Crystal	Case	Method	Remark	Ru 3d5/2 core-electron binding energy (CEBE) from E$_{F}$ on a scale anchored to one measured line [eV]	E$_{B}$(Ru 3d5/2) − E$_{B}$(substrate Ru 3d5/2) [eV]	Initial-state term of ΔE$_{B}$(Ru 3d5/2) relative to the substrate line [eV]	Final-state contribution to the Ru 3d5/2 core-level shift relative to the substrate peak [eV]
bare (0001)-oriented ruthenium surface	surface Ru atom (bonded to H and 9 Ru, and to C of the adsorbate; level with the adsorbate-free surface's top heavy atom; one of 4 alike) beside the adsorbed product of the step ZnEt* → Zn* + Et* (earlier: ZnEt2 dissociates at its bond to Et), coverage 0.99 per nm²	r2SCAN ΔSCF on r2SCAN+rVV10 geometries	its lab check passed, but had no case like this; the product may have lower forms	279.79	-0.20	-0.16	-0.04